crystal; symmetry; case; theory; remark; result
monoclinic zirconia; #14; O self-interstitial (O_{i}), net spin 1 μB at charge +1 and 0 μB at charge 0; DD-r²SCAN; "one charge is never the lowest (negative U); the host also self-traps holes; such values missed their lab check"; vertical excitation energy from the VBM to the defect level, initial charge state +1 3.12 eV
Ni segregated to the coincidence interface between Cu(111) and C-terminated 3C-SiC(-1-1-1); -; one solute atom per 0.72 nm², matched at 13:9 surface cells, rotated by 13.9°, SiC strained by -1.4% and -1.4%; GGA-PBEsol; "not checked against measurements; an idealized interface, with no sites tried inside the SiC"; solute binding energy at the most stable site relative to a substitutional site in bulk Cu, negative if bound -0.03 eV
Co; Fm-3m; open step along [11-2] on the (111) surface, unreconstructed, one layer high, from the vicinal (243) surface with terraces 7.3 Å wide, mean over the Co atoms with 9 neighbours within 2.94 Å; GGA-PBEsol; -; "displacement u_⊥ from the bulk lattice site (normal to the vicinal plane, positive outwards) -0.04 angstrom; average bond length change relative to bulk -1.0 %; occupied d-band center relative to the Fermi level -2.10 eV; atomic magnetic moment 1.71 Bohr magnetons"
V_O near the a-La2O3/a-SiO2 interface; -; 1.8 Å into the amorphous La2O3 from interface 1; r²SCAN; "one site in one model; a metastable level in HSE06; the glass itself may hold the carrier; a lower electronic state wasn't relaxed; a nearby site is lower; a lower state of another sort isn't counted; the same calculation in HSE06 missed its lab check"; +1/0 CTL referenced to the VBM of amorphous La2O3 3.47 eV
C-doped AlP (F-43m, 3.8×10²⁰ cm⁻³, 1.56% of P sites substituted); -; periodic array of neutral dopants, at the undoped r2SCAN lattice; r²SCAN; not checked against measurements; (E_VBM − E_F)_SOC − (E_VBM − E_F)_noSOC for the rigid-band pristine host with the same number of holes 0.019 eV
cubic yttrium oxide; -; F–Ca defect pair (F_{O}–Ca_{Y}), charge -1, spin 1/2, on the Y site with 6 O at a mean 2.28 Å, about C1 symmetry, nucleus: Ca with 5 O at 2.27 to 2.38 Å and 1 F at 2.30 Å, part of the defect, 4.24 Å from the atom with the most spin; PBEsol on HSE06 geometries; -; "calcium-43 NQCC -3.86 MHz; Voronoi spin population of the atom 0.002 electrons"
(0001)-oriented beta-Si3N4 with surface concentrations of 6.0 NH2/nm2 and 6.0 NH/nm2; -; "reaction N-Ta(NH2)(NMe2)3* + NH3 → N-Ta(NH2)2(NMe2)2* + HNMe2 (co-reactant's ligand exchange; following N-H* + Ta(NMe2)5 → N-Ta(NMe2)4* + HNMe2 and then N-Ta(NMe2)4* + NH3 → N-Ta(NH2)(NMe2)3* + HNMe2; the grafted Ta is bonded to one NH of the surface), 1.50 nm² cell"; transition-state theory on r²SCAN+rVV10; this method missed its lab check on barriers; "lg(r/s⁻¹) per vacant site for reaction from the gas phase at 100 °C and 1 Torr -2.3; lg(r/s⁻¹) per vacant site for reaction from the gas phase at 200 °C and 1 Torr -1.5; lg(r/s⁻¹) per vacant site for reaction from the gas phase at 300 °C and 1 Torr -0.9; lg(r/s⁻¹) per vacant site for reaction from the gas phase at 400 °C and 1 Torr -0.4; log10 k for the surface reaction of the adsorbed reactant (k in s⁻¹, 100 °C) 3.5; log10 k for the surface reaction of the adsorbed reactant (k in s⁻¹, 200 °C) 5.5"
theta-alumina; #12; H–N defect pair (H_{i}–N_{O}), charge -1, spin 1/2, on the O site with 3 Al at a mean 1.83 Å, about Cs symmetry, nucleus: N with 1 H at 1.09 Å and 3 Al at 1.80 to 1.91 Å, part of the defect, 1.09 Å from the atom with the most spin; r²SCAN on HSE06 geometries; this charge is never the stable one; "¹⁴N NQCC 1.87 MHz; Voronoi spin population of the atom 0.124 electrons"
antipolar orthorhombic (Pbca) ZrO2 with Sr on 3.12% of the cation sites and Ta on 6.25% of the cation sites; -; stress-free, one quasi-random Zr29Ta2SrO64 cell; r²SCAN+rVV10; -; "effective coordination number around Ta 6.7; average bond distance of Ta to its bonded neighbors 2.050 angstrom; effective coordination number around Zr 6.8; average bond distance of Zr to its bonded neighbors 2.149 angstrom; effective coordination number around Sr 6.9; average bond distance of Sr to its bonded neighbors 2.392 angstrom"
niobium diboride; #191; Be_{i} diffusion; r²SCAN; "not checked against measurements; the ideal crystal is unstable in this method"; "barrier to migration parallel to the (001) plane 1.63 eV; E_m (3D) 1.71 eV; highest saddle-point energy along the Be diffusion path relative to bulk Be 6.65 eV; energy of the true interstitial relative to the lowest-energy configuration, in which it occupies a host site 0.82 eV; interstitial migration energy E_m along a path that never takes a substitutional site 0.80 eV"
S-decorated O vacancy near the interface of amorphous HfO2 on amorphous InGaZnO4; -; 0.8 Å into the amorphous InGaZnO4 from interface 1; HSE; "one site in one model; the glass itself may hold the carrier; the passivant doesn't stay bonded at the defect; includes a wider rearrangement of the stack; an unsure charge correction; this method missed its lab check"; +6/+4 CTL referenced to the VBM of amorphous InGaZnO4 1.87 eV
single adsorbed magnesium atom on the uncovered (100) facet of c-TaN in its distorted geometry; -; -; transition-state theory on rev-vdW-DF2; "the same calculation in r2SCAN+rVV10 missed its lab check on barriers; a soft, vacancy-free slab, unlike the real crystal"; "rate constant k_hop(25 °C) per path, second easiest direction 1.1e+07 s⁻¹; rate constant k_hop(100 °C) per path, second easiest direction 1.5e+08 s⁻¹; rate constant k_hop(250 °C) per path, second easiest direction 2.7e+09 s⁻¹; rate constant k_hop(400 °C) per path, second easiest direction 1.4e+10 s⁻¹"